Computed values

| formula | case | functional | remark | initial-state O 1s binding energy relative to the average for oxygen in the defect-free film [eV] | initial-state O 1s core-level binding energy shift relative to the same atom in the defect-free structure [eV] |
|---|---|---|---|---|---|
| amorphous InGaZnO4 with a low mass density of 4.75 g cm⁻³ | O atom (bonded to 2 In and 1 Zn; 3.49 Å from the defect) at interstitial H (charge -1; as H on metal; nearest metals Ga at 1.7 Å, Zn at 1.8 Å, Ga at 3.1 Å, In at 3.4 Å and In at 3.5 Å) | r2SCAN meta-GGA | not checked against measurements; a learned potential made the glass; usually not the lowest form at this charge; without the cell's charged background, about 0.2 eV higher per unit of positive charge; with the core hole its sign may differ | -0.14 | -0.17 |